Simulation summary

r2SCAN, harmonic predicts that rhombohedral Zr5Ga2C3 [R-3m, #166] (element: Ga) has a one-dimensional root-mean-square displacement of gallium at 298 K from r2SCAN of 0.135 Å.